Calculated properties

At the PBEsol level, YLuO₃ in P2/m, No. 10 shows a mean separation ⟨d⟩ between lutetium and its 7 closest neighbors of 2.329 angstrom.